Computed values

Calculations on a lithium dopant on a silicon site in B2 CoSi (1-in-16 replacement) with GGA-PBEsol yield a density of states within about 0.4 eV of the Fermi level of 0.601 states/eV per atom, a spin polarisation near the Fermi level of -31.89 %, a net spin moment of the cell of 9.159 μB and a largest spin moment on one atom of 0.611 μB.
Calculations on a neutral Pt-on-S antisite (site 3 of 3) in Pt4S3Se4Te in Cm (24-atom cell, from the pure elements) with rVV10 (remark: doubtful: it relaxed to a cell whose proportions differ from the given one's by over 8%) yield a formation energy of 1.16 eV.
With HSE, we obtain for a gold dopant on a palladium site (next to 7 Mg, 6 Pd and 1 Sn) in monoclinic Mg5 Pd6 Sn1 in P2/m, No. 10 (1-in-12 replacement) (remark: doubtful: it includes the strain energy of another functional's geometry) a substitution energy of 0.65 eV.
Calculations on a neutral arsenic-on-nickel antisite in rhombohedral As1 Mg2 Ni3 in R-3m, No. 166 (24-atom host supercell, chemical potentials taken from the elemental phases) with r²SCAN yield a formation energy of 1.12 eV.